## KFeF6 (R-3m)
DFT (PBEsol) results
remark: doubtful
mean electron effective mass: 5.46 electron masses

## LiLuSiCO6 (R3)
DFT (r2SCAN) results
mean electron effective mass: 0.92 electron masses

## Bi2Ca5O2 (#123)
optB86b-vdW results
mean electron effective mass: 0.18 electron masses

## In4AlP5 (Imm2)
HISS results
mean electron effective mass: 0.13 electron masses

## AgCs2F6Rh (#225)
r2SCAN-L results
mean electron effective mass: 1.02 electron masses

## Au3S3SeV (#160)
LDA+U results
mean electron effective mass: 0.59 electron masses

## Ga2Se2S (Cm)
HLE17 results
mean electron effective mass: 0.35 electron masses

## LuHBr2 (P63/mmc)
MS-PBEl results
mean electron effective mass: 0.84 electron masses

## I4Na3Tl (#65)
r2SCAN+D3(BJ) results
mean electron effective mass: 0.48 electron masses

## RbLi2P (R-3m)
MN15-L results
mean electron effective mass: 0.29 electron masses

## CsLaTeSe (R3m)
DFT (r2SCAN) results
mean electron effective mass: 0.70 electron masses

## Ba2F2S (#164)
vdW-DF-C09 results
mean electron effective mass: 0.69 electron masses

## CaCsFI3Rb (#44)
DFT (r2SCAN) results
mean electron effective mass: 0.37 electron masses

## NbOClBr2 (C2)
DFT (LDA) results
mean electron effective mass: 3.63 electron masses

## ClI5In2KY (#1)
DFT (r2SCAN) results
remark: doubtful: two programs disagree under PBEsol
mean electron effective mass: 1.69 electron masses

## AsMgNaO4 (#82)
DFT (PBEsol) results
mean electron effective mass: 0.49 electron masses